Formula, Method, Work of separation per unit area [J/m²], Minimum atom–atom distance between film and substrate [Å], Interface dipole [eV]
R3m InSe(0001) on R-3 La4Ti3O12(01-12), r2SCAN+rVV10, 0.34, 3.19, 0.35